Simulation summary

carborundum (SiC) (F-43m), Ta_Si at the C core of the 30° Shockley partial dislocation, Burgers vector 1/6⟨112⟩, line along ⟨110⟩, glide plane (111), core structure: glide set, with its core atoms paired along the line, one defect per 12.3 Å of line; r2SCAN meta-GGA (remark: this method missed its lab check in Si); defect–dislocation binding energy at EF = EV + 0.49 eV, positive for attraction: 0.93 eV; defect–dislocation binding energy at EF = EV + 1.72 eV, positive for attraction: 1.83 eV
InP (F-43m), Mg on In's site at the P core of the 30° Shockley partial, Burgers vector 1/6⟨112⟩, line along ⟨110⟩, glide plane (111), core structure: glide set, with its core atoms paired along the line, one defect per 16.7 Å of line; dielectric-dependent r²SCAN hybrid on r²SCAN geometries (remark: the same calculation in r2SCAN missed its lab check in Si; includes the potential of a charged line, which depends on the cell); Eb to the dislocation (q = -1, Eb > 0 attractive): 0.40 eV
gallium monoarsenide (GaAs) (F-43m), substitutional Ge on the As site at the Ga-core undissociated 60° dislocation, Burgers vector 1/2⟨110⟩, line along ⟨110⟩, glide plane (111), core structure: glide set, with a 5/7 ring and a single period, one defect per 16.0 Å of line; dielectric-dependent r²SCAN hybrid on r²SCAN geometries (remark: the same calculation in r2SCAN missed its lab check in Si; includes the potential of a charged line, which depends on the cell); Eb to the dislocation (q = -1, Eb > 0 attractive): 0.50 eV
elemental silicon (Si) (Fd-3m), Mn_i at the Lomer dislocation, Burgers vector 1/2⟨110⟩, line along ⟨110⟩, glide plane (001), core structure: 5/7 ring, one defect per 15.4 Å of line; r2SCAN meta-GGA (remark: this method missed its lab check; may be much too strong, as the cell's other dislocations add to the shear; the crystal between the cell's cores is strongly sheared); defect–dislocation binding energy at EF = EV + 0.21 eV, positive for attraction: 0.47 eV; defect–dislocation binding energy at EF = EV + 0.54 eV, positive for attraction: 0.67 eV